According to GGA-PBEsol, CaSrZnN2 in I4mm has an electron effective mass of 0.35 electron masses.

At the GGA-PBEsol level, Cs4KCuO2Se in P4/mmm shows an electron effective mass of 0.46 electron masses.

At the vdW-DF3-opt1 level, ordered Cs₂Sr₂As₀.₅P₀.₅Bi in I4mm shows an electron effective mass of 0.19 electron masses.

According to r²SCAN, HfPtSn₂S₈ in C2/m has an electron effective mass of 0.41 electron masses.

At the SCAN level, ordered GaP₀.₂As₀.₈ in I4̄m2 shows an electron effective mass of 0.05 electron masses.

At the r²SCAN level, ordered Ba₂BO₃Br₀.₅Cl₀.₅ in P3m1 shows an electron effective mass of 0.55 electron masses.

At the GGA-PBEsol level, ordered BaS₀.₂₅Se₀.₇₅ in Pmmm (remark: doubtful) shows an electron effective mass of 0.40 electron masses.

At the HSE level, ordered Ba₀.₅Sr₀.₅Al₂O₄ in P1 shows an electron effective mass of 0.43 electron masses.

At the DFT-LDA level, CaCd₂ZnTe₄ in R3m shows an electron effective mass of 0.10 electron masses.

According to r²SCAN, BeZn₃S₄ in P4̄3m has an electron effective mass of 0.25 electron masses.

According to rSCAN, K₂H₂SSe in Pm has an electron effective mass of 0.39 electron masses.

According to r²SCAN, BaCa5HfO8 in Immm has an electron effective mass of 0.69 electron masses.